- HfPtS$_{4}$ (P2/m), sheet, 2 layers: PBE+D3(BJ) CBM depth below vacuum 5.11 eV
- Al5PAs3Sb (R3m), (11-20) surface, 6.1 Å film: PBE+D3(BJ) CBM depth below vacuum 4.96 eV
- 2H-SnS2 (P-3m1), sheet, 3 layers: PBE+D3 CBM depth below vacuum 5.25 eV [lab value: SnS2 (P-3m1): electron affinity 4.16 eV (single crystal, 300 K, slight surface contamination, possible band bending, XPS and IPES)]
- GeBi$_{2}$Te$_{4}$ (R3m), sheet, 2 layers: r2SCAN (remark: doubtful) CBM depth below vacuum 5.35 eV
- orthorhombic SrCuO$_{2}$ (001), 4.0 Å film: PBE CBM depth below vacuum 3.78 eV
- ordered PbS$_{0.5}$Se$_{0.5}$ (11$\bar{2}$0) (R$\bar{3}$m), 4.2 Å film: PBE CBM depth below vacuum 3.11 eV
- Al$_{4}$PAs$_{2}$Sb (11$\bar{2}$0) (R3m), 4.1 Å film: HSEsol CBM depth below vacuum 3.57 eV
- ordered Cd$_{0.5}$Zn$_{0.5}$S (11$\bar{2}$0) (P3m1), 5.9 Å film: PBEsol CBM depth below vacuum 3.84 eV
- CdHgSeTe (11$\bar{2}$0) (P3m1), 6.8 Å film: PBE CBM depth below vacuum 4.29 eV
- scandia (0001) (R$\bar{3}$c), 4.8 Å film: HSE06 CBM depth below vacuum 1.26 eV
- beta-tin nitride (0001) (P6$_{3}$/m), 6.9 Å film: PBE CBM depth below vacuum 5.55 eV
- GaSe (P-6m2), sheet, 1 layer: HSE06@PBE CBM depth below vacuum 3.43 eV [lab value: GaSe (phase not stated): electron affinity 3.35 eV]